Simulation summary

8-formula-unit CaTiO3 perovskite supercell with 4 Bi substituted for Ca and 4 Sc for Ti, one SQS, stress-free, space group Cc, pseudocubic axes a ≤ b ≤ c, single domain at 0 K and fixed strain / r²SCAN+rVV10 with PBEsol's Born charges and ε∞ (remark: this method missed its lab check; the perovskite cell's tilts and polarity may come from its cation order; the cell is polar, so this may be a frozen ferroelectric's response; r2SCAN+rVV10 overestimates undoped CaTiO3's permittivity) / average static dielectric constant: 50.2 / a-axis static dielectric constant: 50.7 / ε_b(0): 50.7 / zero-frequency relative permittivity for E ∥ c: 49.3
P42/nmc-phase Hf0.75Zr0.25O2 whose cation sites are 12.5% Y and whose O sites are 3.12% vacant, the vacancies compensating the dopant, fully relaxed, single Hf21Zr7Y4O62 SQS / DFT (PBEsol) (remark: the same calculation in r2SCAN+rVV10 missed its lab check) / direction-averaged clamped-strain static permittivity: 37.3 / ε_min^S (static, smallest principal value): 26.4 / intermediate principal component of the static permittivity tensor (clamped): 38.8 / largest eigenvalue of the static dielectric tensor at fixed strain: 46.7
polar orthorhombic ZrO2 (space group 29) with cation-site Ga at 12.5% and compensating O vacancies on 3.12% of the O sublattice, (111) film, 0% epitaxial strain, one Zr28Ga4O62 SQS supercell / r²SCAN+rVV10 (remark: not checked against measurements; the polar phase is strongly distorted) / direction-averaged clamped-strain static permittivity: 32.0 / low-frequency dielectric constant along the growth direction at constant strain: 38.7 / average high-frequency dielectric constant ε_∞: 4.87 / static k value along the long a-axis at fixed strain: 20.5 / static relative permittivity ε_r along the b axis at constant strain: 30.5 / static dielectric tensor component ε_33 at fixed strain, with 3 along the polar axis c: 45.1
tetragonal Hf0.5Zr0.5O2:Y,V (P42/nmc, 9.38% Y and 9.38% V relative to all cations), fully relaxed, single Hf13Zr13Y3V3O64 SQS / DFT (r2SCAN) (remark: the same calculation in r2SCAN+rVV10 missed its lab check) / direction-averaged clamped-strain static permittivity: 41.0 / ε_min^S (static, smallest principal value): 24.9 / intermediate principal component of the static permittivity tensor (clamped): 41.9 / largest eigenvalue of the static dielectric tensor at fixed strain: 56.3
monoclinic (P21/c) HfO2 with N on 1.56% of the anion sites and H on 1.56% of the anion sites, stress-free, Hf32O62NH cell / hybrid DFT (HSE06) / direction-averaged clamped-strain static permittivity: 16.9 / ε_min^S (static, smallest principal value): 14.5 / intermediate principal component of the static permittivity tensor (clamped): 17.5 / largest eigenvalue of the static dielectric tensor at fixed strain: 18.8
tetragonal Hf0.5Zr0.5O2:Ga,P (P42/nmc, 3.12% Ga and 3.12% P relative to all cations), fully relaxed, single Hf15Zr15GaPO64 SQS / DFT (r2SCAN) (remark: the same calculation in r2SCAN+rVV10 missed its lab check; the tetragonal cell is distorted, and is tetragonal only on average; linear only in small fields) / direction-averaged clamped-strain static permittivity: 40.2 / ε_min^S (static, smallest principal value): 21.3 / intermediate principal component of the static permittivity tensor (clamped): 46.5 / largest eigenvalue of the static dielectric tensor at fixed strain: 52.8
strontium and niobium co-doped ZrO2, monoclinic P21/c polymorph, 6.25% and 12.5% of cation sites respectively, fully relaxed, single Zr26Nb4Sr2O64 SQS / DFT (r2SCAN) / direction-averaged clamped-strain static permittivity: 22.3 / ε_min^S (static, smallest principal value): 17.6 / intermediate principal component of the static permittivity tensor (clamped): 23.8 / largest eigenvalue of the static dielectric tensor at fixed strain: 25.5
8-formula-unit BaTiO3 perovskite supercell with 2 La substituted for Ba and 2 Ga for Ti, one special quasirandom structure, relaxed to σ = 0, space group Cm, pseudocubic a ≤ b ≤ c, single-domain, T = 0 K, constant strain / DFT (LDA) (remark: the same calculation in r2SCAN+rVV10 missed its lab check; the cell is polar, so this may be a frozen ferroelectric's response) / average static dielectric constant: 194 / a-axis static dielectric constant: 388 / ε_b(0): 97.1 / zero-frequency relative permittivity for E ∥ c: 97.1
perovskite BaTiO3 with 2 Sr for Ba and 2 Zr for Ti in 8 formula units, one quasi-random cell, stress-free, space group Cm, pseudocubic axes a ≤ b ≤ c, single domain at 0 K and fixed strain / DFT (PBEsol) (remark: the same calculation in r2SCAN+rVV10 missed its lab check; the cell is polar, so this may be a frozen ferroelectric's response) / average static dielectric constant: 50.5 / a-axis static dielectric constant: 59.5 / ε_b(0): 59.5 / zero-frequency relative permittivity for E ∥ c: 32.4
polar orthorhombic (Pca21) ZrO2 with Ge on 6.25% of the cation sites and Ti on 6.25% of the cation sites, stress-free, one quasi-random Zr28Ge2Ti2O64 cell / r²SCAN+rVV10 (remark: the polar phase is strongly distorted; linear only in small fields) / direction-averaged clamped-strain static permittivity: 33.8 / static k value along the long a-axis at fixed strain: 20.6 / static relative permittivity ε_r along the b axis at constant strain: 35.2 / static dielectric tensor component ε_33 at fixed strain, with 3 along the polar axis c: 45.7
polar o-HfO2 co-doped on the cation sublattice with La (12.5%) and Mo (6.25%), fully relaxed, single Hf26La4Mo2O64 SQS / DFT (r2SCAN) / direction-averaged clamped-strain static permittivity: 26.7 / static k value along the long a-axis at fixed strain: 20.9 / static relative permittivity ε_r along the b axis at constant strain: 31.1 / static dielectric tensor component ε_33 at fixed strain, with 3 along the polar axis c: 28.0